Simulation summary

Compound; Case; Functional; Remark; Result
amorphous indium gallium zinc oxide with an atomic ratio of In:Ga:Zn = 3:1:2; "O atom (bonded to 2 In, 1 Ga and 1 Zn; 3.09 Å from the defect) at interstitial H (charge -1; as H on metal; nearest metals In at 1.7 Å, Zn at 2.4 Å, Zn at 2.4 Å, Zn at 2.5 Å and In at 2.8 Å)"; DFT-r2SCAN; "not checked against measurements; a learned potential made the glass; usually not the lowest form at this charge; without the cell's charged background, about 0.2 eV higher per unit of positive charge; with the core hole its sign may differ"; "initial-state O 1s binding-energy shift (relative to its element's mean in the defect-free film) 0.91 eV; initial-state O 1s binding-energy shift (relative to the same atom without the defect) -0.09 eV"
NO overlayer on ScSi(010) (mixed Sc/Si termination, c < a < b); 1.16 nm² cell; optB88-vdW//rev-vdW-DF2; "not checked against measurements; the surface itself rearranges; at best metastable in rev-vdW-DF2; the program warned about an electronic state; may be far too high, as forms that rebuild the surface were set aside"; mean adsorption energy per adsorbate (negative if bound) (8.6 per nm²) -3.47 eV